## interstitial F at the coincidence interface of C54 TiSi2(001) with Ru(0001), one solute atom per 0.79 nm², matched at 1:3 surface cells, rotated by 29.9°, Ru strained by 2% and 1.4%, with a the shortest axis and c the longest
PBEsol results
remark: the same calculation in r2SCAN missed its lab check; an idealized interface, with no sites tried inside the Ru; the conductor would break within itself first
Rice-Wang change in the work of separation per solute atom (negative if embrittling) (solute on the Ru fracture surface): -2.66 eV

## reaction B(NH₃)(g) + e⁻ → B⁻(g) + NH₃(g)
ωB97M-V//ωB97X-D3(BJ) results
remark: not checked against measurements; the neutral has a lower form
thermochemical threshold energy at 0 K: 0.22 eV

## gas-phase dissociative ionization e⁻ + AlHMe → AlMe + H⁺ + 2 e⁻
ωB97M-V//ωB97X-D3(BJ) results
remark: not checked against measurements
thermochemical threshold energy at 0 K: 15.29 eV

## KTaO₃ with the perovskite structure, (001) film, biaxial ε∥ = +1%, SG Amm2, pc axes a ≤ b
r2SCAN+rVV10 results
remark: not checked against measurements; the cell is polar, so this may be a frozen ferroelectric's response; the soft mode is very sensitive to the pseudopotentials
ionic polarization from formal charges: 11.3 μC/cm²

## W (space group Im-3m), free-standing 0.94 nm diameter [111] nanowire, 12 atoms per repeat
RPBE on rescaled r2SCAN geometries results
remark: not checked against measurements
excess energy over the bulk crystal (0 K): 1.442 eV/atom
excess energy per nominal surface area (0 K): 3.35 J/m²

## H-covered 4H-SiC(0001) with bilayer steps, reaction Cl(g) + H* → HCl(g) (abstraction by a radical) at a surface C atom at a step's edge, 2.62 nm² cell
r2SCAN+rVV10 results
remark: this method missed its lab check on barriers; a barrierless path may exist; a higher saddle may lie on the way; other bonds change too
activation barrier (from the start of the path): 0.71 eV
transition-state energy (relative to the separated reactants): -0.39 eV
reverse barrier (from an intermediate): 0.40 eV
overall barrier (largest rise from any state to a later one, desorption included): 0.91 eV

## gas-phase dissociative electron attachment e⁻ + Hf(MeCp)(NMe2) → Hf(NMe2) + MeCp⁻
ωB97M-V//ωB97X-D3(BJ) results
remark: not checked against measurements; a ground state's spin is unsure; spin-contaminated
thermochemical threshold energy at 0 K: 2.53 eV

## hexagonal Ta₃Bi₂S₆ (space group P6₃/mcm), at the r2SCAN equilibrium geometry
r2SCAN + Boltzmann transport with a constant mean free path results
remark: not checked against measurements
transverse orbital magnetoresistance Δρ/ρ (averaged over three axes, with field times mean free path at 100 T nm): 1.4 %
transverse orbital magnetoresistance Δρ/ρ (averaged over three axes, with field times mean free path at 1000 T nm): 25 %
longitudinal orbital magnetoresistance Δρ/ρ (averaged over three axes, with field times mean free path at 100 T nm): 0.15 %
longitudinal orbital magnetoresistance Δρ/ρ (averaged over three axes, with field times mean free path at 1000 T nm): 2.5 %

## unmodified TiN (100) surface, ordered monolayer of the phosphonic acid C11H25O3P (R-PO(OH)2 → RPO3H* + ½ H2, R = undecyl)
rev-vdW-DF2 results
remark: this kind of calculation missed its lab check
packing density with the lowest energy per molecule (out of 3.2, 3.74 and 4.48): 4.48 molecules/nm²

## 4H-SiC (P63mc) with Ge on 2.78% of the C sites (1.3×10²¹ cm⁻³), periodic array of neutral dopants, site beside 4 Si (quasi-cubic), at the undoped r2SCAN lattice, site symmetry 3m, no spin-orbit coupling
LAK on r2SCAN geometries results
remark: not checked against measurements; another form is close in energy, and other methods may prefer it
shift of the conduction band edge on doping (aligned at the host's cores): 0.005 eV
spectral weight kept by the conduction band edge: 97 %
share of the conduction band edge on Ge: 1.8 %

## amorphous TiO2 with 4.1 OH per nm², carrying the product of O-H* + Ru(EtCp)2 → O-Ru(EtCp)* + EtCpH, H2 adsorbed, 1.46 nm² cell
r2SCAN+rVV10 results
remark: includes a rearrangement of the surface; one patch of a glass that a learned potential made; the adsorbed molecule has a nearly broken bond
shortest distance from the molecule's H to the surface's Ru: 1.68 Å
elongation of the molecule's most stretched H-H bond on adsorption: 23 %
net Bader charge of the adsorbed molecule: -0.04 e

## bare C54-TiSi2(001), C atom (bonded to 3 H and C) of intact adsorbed GaEt3, coverage 0.64 per nm²
RPBE ΔSCF on r2SCAN+rVV10 geometries results
remark: not checked against measurements; the thin slab distorts; the surface is metastable, as it has a lower form; at best metastable, as a reacted form is lower
core-level C 1s binding-energy shift (relative to C bonded to 3 H and C in gaseous GaEt3, after adding the adsorbate-free surface's work function): -1.58 eV